Simulation summary

PET-MAD-S 1.6 (machine-learned potential) run on BaPbSrBN3 [I4/mmm, no. 139] (remark: doubtful: the cell and its end members may not have kept one structure) finished: energy relative to the composition-weighted average of Sr2BaBN3 and Pb2BaBN3 in their P4/mmm forms = -14.55 meV/atom